First-principles data

| compound | symmetry | functional | energy separation ΔE to the next valence band [eV] |
|---|---|---|---|
| ScPbTlCl₆ | P3̄1c | r2SCAN+rVV10 | 0.00 |
| CaCO₃ | Pnma | r²SCAN | 0.07 |
| In₂MgCu₂S₅ | Cm | r²SCAN | 0.17 |
| LaRb₃O₃ | Imma | r²SCAN | 0.00 |
| RbK2IrH6 | Fm-3m | r²SCAN | 0.00 |
| MgCeLi₂Se₄ | P2/m | r²SCAN | 0.12 |
| Ga₂Se₂S | Imm2 | r2SCAN+rVV10 | 0.47 |
| PbSeCl | C2/m | r2SCAN+rVV10 | 0.15 |
| Sr₂Si₅N₈ | Pmn2₁ | r²SCAN | 0.00 |
| Mo₂K₃RbO₈ | P3̄m1 | r²SCAN | 0.00 |
| RbAsClF₃ | P1̄ | r²SCAN | 0.04 |
| GeBrF | P2₁/m | r2SCAN+rVV10 | 0.24 |
| Nb₃SeBr₃Cl₄ | P3m1 | r2SCAN+rVV10 | 0.00 |
| RuSbAs | Pmn2₁ | r²SCAN | 0.00 |
| C28H36S2 | P-1 | r2SCAN+rVV10 | 0.40 |
| UCa₂SrS₆ | R3 | r2SCAN+rVV10 | 0.01 |